According to HSE06, neutral sulfur on the aluminum site in SnAlS2 (R-3m, #166) (28-atom supercell) has a DOS within ~0.4 eV of E_F of 0.133 states/eV per atom.

According to HISS, BiLa2S (R-3m, #166) has a DOS within ~0.4 eV of E_F of 0.352 states/eV per atom.

According to PBEsol, Nb5Ta3N12 (Pm, #6) (remark: doubtful: the cells may differ in a second way, such as a distortion that only some of them made, so their differences needn't come from the stated change) has a DOS within ~0.4 eV of E_F of 0.251 states/eV per atom and an E_mix (ref. Ta2N3 and Nb2N3, both Pnma) of -3.691 meV atom⁻¹.

At the r2SCAN+SOC level, zinc substituting for iridium in IrO2 (Pa-3, #205) (on 1 of 16 sublattice sites) shows a DOS within ~0.4 eV of E_F of 0.557 states/eV per atom.

At the LDA level, Nb2TeSeS2 (Pm, #6) shows a DOS within ~0.4 eV of E_F of 0.755 states/eV per atom.

According to HSEsol, Sr2Ga3 (Fdd2) has a DOS within ~0.4 eV of E_F of 0.414 states/eV per atom.

At the r2SCAN+SOC level, lutetium substituting for lanthanum in Ta2LaN4 (Cmcm, #63) (on 1 of 6 sublattice sites) shows a DOS within ~0.4 eV of E_F of 0.163 states/eV per atom.

At the r2SCAN level, MnLaOTe2 (C2/m, #12) (remark: not the ground state) shows a DOS within ~0.4 eV of E_F of 0.207 states/eV per atom and a highest spin moment of any atom of 4.161 μ_B.